r²SCAN+rVV10 with HSE06 band edges predicts that a fcc copper(111) contact to antifluorite sodium telluride (111) (remark: this method failed a lab check: a barrier's change between two metals on one substrate) has an electron injection barrier of 0.449 eV and a hole injection barrier of 2.27 eV.
r²SCAN+rVV10 with HSE06 band edges gives a hexagonal YCu₅(101̄0) contact to hexagonal aluminum nitride (101̄0), coincidence cell 2 (remark: this method failed a lab check: a barrier's change between two metals on one substrate) an electron injection barrier of 2.64 eV and a hole injection barrier of 3.01 eV.
r²SCAN+rVV10 with HSE06 band edges gives a hexagonal Ta₂AlC(0001) contact to cubic gallium antimonide (110) (remark: this method failed a lab check: a barrier's change between two metals on one substrate) an electron injection barrier of 0.201 eV and a hole injection barrier of 0.413 eV.
r²SCAN+rVV10 with HSE06 band edges gives a tetragonal diplatinum silicide (112) contact to hexagonal zinc oxide (112̄0) (remark: this method failed a lab check: a barrier's change between two metals on one substrate) an electron injection barrier of 0.348 eV and a hole injection barrier of 2.17 eV.
r²SCAN with hybrid band edges predicts that an a-Si₀.₆Y₀.₄O₁.₃₁N₀.₃₃/4H-SiC stack (remark: a learned potential made the glass; this method failed a lab check: barrier for electrons) has a conduction band discontinuity (barrier for electrons) of 1.51 eV.
r²SCAN+rVV10 with HSE06 band edges gives monolayer antimonene on NbS2 (remark: this method failed a lab check: a barrier's change between two contacts, against spectra) an electron injection barrier of 1.47 eV and a hole injection barrier of 0.00339 eV.
r²SCAN+rVV10 with HSE06 band edges predicts that a hexagonal AuSn(101̄0) contact to orthorhombic calcium stannate (010) (remark: this method failed a lab check: a barrier's change between two metals on one substrate) has an electron injection barrier of 0.928 eV and a hole injection barrier of 3.28 eV.
r²SCAN+rVV10 with HSE06 band edges gives an orthorhombic Ir₂Si(001) contact to γ-Ca₂GeO₄(010) (remark: this method failed a lab check: a barrier's change between two metals on one substrate) an electron injection barrier of 1.63 eV and a hole injection barrier of 3.82 eV.
r²SCAN+rVV10 with HSE06 band edges predicts that a hexagonal titanium(0001) contact to β-Li₃Sb(110), coincidence cell 4 (remark: this method failed a lab check: a barrier's change between two metals on one substrate) has an electron injection barrier of 0.0481 eV and a hole injection barrier of 0.980 eV.
r²SCAN+rVV10 with HSE06 band edges predicts that a face-centered cubic gold(100) contact to orthorhombic zinc orthostannate (010) [spinel (110)] (remark: this method failed a lab check: a barrier's change between two metals on one substrate) has an electron injection barrier of 0.868 eV and a hole injection barrier of 1.95 eV.
r²SCAN+rVV10 with HSE06 band edges predicts that zirconium disulfide monolayer in contact with cadmium(101̄0) (remark: this method failed a lab check: a barrier's change between two contacts, against spectra) has an electron injection barrier of 0.295 eV and a hole injection barrier of 1.69 eV.
r²SCAN+rVV10 with HSE06 band edges gives the interface between chromium(110) and brookite-structured titanium dioxide (110) an electron injection barrier of 0.303 eV.
r²SCAN+rVV10 with HSE06 band edges predicts that a tetragonal tantalum phosphide (101) contact to B1 magnesium oxide (100), coincidence cell 2 (remark: this method failed a lab check: a barrier's change between two metals on one substrate) has an electron injection barrier of 3.58 eV and a hole injection barrier of 3.12 eV.
r²SCAN with HSE06 band edges predicts that the indium phosphide (110)–cobalt disilicide interface (remark: this method failed a lab check: a barrier's change between two contacts on one III–V crystal; this method failed a lab check: a barrier's change between two nitrides or other such compounds on Si or Ge) has an electron injection barrier of 0.432 eV and a hole injection barrier of 0.904 eV.
r²SCAN+rVV10 with HSE06 band edges gives P-3m1 TiTe2(0001) on P-3m1 BaMg2Sb2(0001) (remark: this method failed a lab check: a barrier's change between two metals on one substrate) an electron injection barrier of 1.26 eV and a hole injection barrier of -0.0942 eV.
r²SCAN+rVV10 with HSE06 band edges predicts that a delafossite PtCoO₂(0001) contact to rhombohedral alumina(0001) (remark: this method failed a lab check: a barrier's change between two metals on one substrate) has an electron injection barrier of 3.27 eV and a hole injection barrier of 4.92 eV.